First-principles data

r²SCAN gives Ru impurity at the Σ5 (310)[001] symmetric tilt grain boundary in face-centered cubic Cu (Cu substitutional site, 3.3 Å off the boundary plane, 1 solute/0.81 nm²) (remark: this method missed its lab check) a segregation energy ΔE_seg from a bulk Cu substitutional site (negative if bound) of -0.01 eV.